We ran r2SCAN on monoclinic VAsP (space group C2/m, no. 12) and found that its N_3d(EF) of V in states/(eV·V atom) is 0.30, its N_4s(EF) of As in states/(eV·As atom) is 0.002, its N_4p(EF) of As in states/(eV·As atom) is 0.043 and its N_3p(EF) of P in states/(eV·P atom) is 0.030. When ScMnGe (space group Pnma) is calculated with r2SCAN, the N_3d(EF) of Sc in states/(eV·Sc atom) is 0.87, the N_3d(EF) of Mn in states/(eV·Mn atom) is 0.70, the N_4s(EF) of Ge in states/(eV·Ge atom) is 0.008 and the N_4p(EF) of Ge in states/(eV·Ge atom) is 0.14. When Ca4ZnGa3 (space group Pmm2) is calculated with r2SCAN, the N_3d(EF) of Ca in states/(eV·Ca atom) is 0.42, the N_3d(EF) of Zn in states/(eV·Zn atom) is 0.008, the N_4s(EF) of Ga in states/(eV·Ga atom) is 0.023 and the N_4p(EF) of Ga in states/(eV·Ga atom) is 0.56. When tetragonal Ni2Sc5Te (space group I4/mcm, no. 140) is calculated with r2SCAN, the N_3d(EF) of Sc in states/(eV·Sc atom) is 0.67, the N_3d(EF) of Ni in states/(eV·Ni atom) is 0.21, the N_5s(EF) of Te in states/(eV·Te atom) is 0.007 and the N_5p(EF) of Te in states/(eV·Te atom) is 0.029. We ran r2SCAN+rVV10 on monoclinic AuNiBa3 (space group C2/m, no. 12) and found that its N_5d(EF) of Ba in states/(eV·Ba atom) is 0.82, its N_3d(EF) of Ni in states/(eV·Ni atom) is 0.52 and its N_5d(EF) of Au in states/(eV·Au atom) is 0.036. We ran r2SCAN on triclinic Ta9Te8 (space group P1, no. 1) and found that its N_5d(EF) of Ta in states/(eV·Ta atom) is 0.56, its N_5s(EF) of Te in states/(eV·Te atom) is 0.008 and its N_5p(EF) of Te in states/(eV·Te atom) is 0.14. We ran r2SCAN on tetragonal InNb5Ta4 (space group P4/mmm, no. 123) and found that its N_5d(EF) of Ta in states/(eV·Ta atom) is 0.87, its N_4d(EF) of Nb in states/(eV·Nb atom) is 0.94, its N_5s(EF) of In in states/(eV·In atom) is 0.018 and its N_5p(EF) of In in states/(eV·In atom) is 0.27. When orthorhombic Nb4Ba4O11 (space group Cmmm, no. 65) is calculated with r2SCAN, the N_5d(EF) of Ba in states/(eV·Ba atom) is 0.077, the N_4d(EF) of Nb in states/(eV·Nb atom) is 1.02 and the N_2p(EF) of O in states/(eV·O atom) is 0.065. When monoclinic Ga7Ti3 (space group C2/m, no. 12) is calculated with r2SCAN, the N_3d(EF) of Ti in states/(eV·Ti atom) is 0.98, the N_4s(EF) of Ga in states/(eV·Ga atom) is 0.041 and the N_4p(EF) of Ga in states/(eV·Ga atom) is 0.14. We ran r2SCAN on SrLaAgGe (space group F-43m) and found that its N_4d(EF) of Sr in states/(eV·Sr atom) is 0.13, its N_5d(EF) of La in states/(eV·La atom) is 0.26, its N_4f(EF) of La in states/(eV·La atom) is 0.070, its N_4d(EF) of Ag in states/(eV·Ag atom) is 0.011, its N_4s(EF) of Ge in states/(eV·Ge atom) is 0.030 and its N_4p(EF) of Ge in states/(eV·Ge atom) is 0.12. We ran r2SCAN on tetragonal Au5Cu4Ta (space group P4/mmm, no. 123) and found that its N_5d(EF) of Ta in states/(eV·Ta atom) is 1.03, its N_3d(EF) of Cu in states/(eV·Cu atom) is 0.10 and its N_5d(EF) of Au in states/(eV·Au atom) is 0.11. We ran r2SCAN on tetragonal Sn2InPt9 (space group P4/mmm, no. 123) and found that its N_5d(EF) of Pt in states/(eV·Pt atom) is 0.55, its N_5s(EF) of In in states/(eV·In atom) is 0.002, its N_5p(EF) of In in states/(eV·In atom) is 0.015, its N_5s(EF) of Sn in states/(eV·Sn atom) is 0.001 and its N_5p(EF) of Sn in states/(eV·Sn atom) is 0.020. When orthorhombic Al2Zr5Sc (space group Pbam, no. 55) is calculated with r2SCAN, the N_3d(EF) of Sc in states/(eV·Sc atom) is 0.86, the N_4d(EF) of Zr in states/(eV·Zr atom) is 1.01 and the N_3p(EF) of Al in states/(eV·Al atom) is 0.19. When rhombohedral SnHf2N (space group R3m, no. 160) is calculated with r2SCAN, the N_5d(EF) of Hf in states/(eV·Hf atom) is 0.45, the N_5s(EF) of Sn in states/(eV·Sn atom) is 0.030, the N_5p(EF) of Sn in states/(eV·Sn atom) is 0.19 and the N_2p(EF) of N in states/(eV·N atom) is 0.12. We ran r2SCAN+rVV10 on orthorhombic AuSb3 (space group Cmmm, no. 65) and found that its N_5d(EF) of Au in states/(eV·Au atom) is 0.11, its N_5s(EF) of Sb in states/(eV·Sb atom) is 0.051 and its N_5p(EF) of Sb in states/(eV·Sb atom) is 0.47. When La4ZnSi (space group F-43m) is calculated with r2SCAN, the N_5d(EF) of La in states/(eV·La atom) is 0.90, the N_4f(EF) of La in states/(eV·La atom) is 0.082, the N_3d(EF) of Zn in states/(eV·Zn atom) is 0.010 and the N_3p(EF) of Si in states/(eV·Si atom) is 0.25.